Computed values

## (101)-oriented alpha-cristobalite SiO2 with 4.9 Q3 Si-OH surface sites per nm², band of the Hf-N stretch of N bonded to two C and Hf (mixed with the rock of CH3 bonded to N; symmetric N-C stretch of CH3 bonded to N; the higher in wavenumber of 2 such; one mode per cell) at the reacting site before the step O-Hf(C5H5)(NMe2)2* → O-HfH(C5H5)(NMe2)* + MeN=CH2 (earlier: HfCp(NMe2)3 binds at O-H and loses NMe2 as HNMe2), 1.6 nm² surface cell
r2SCAN+rVV10 results
remark: not checked against measurements
integrated IR absorption intensity per cell, polarised along the surface normal: 0.1 km/mol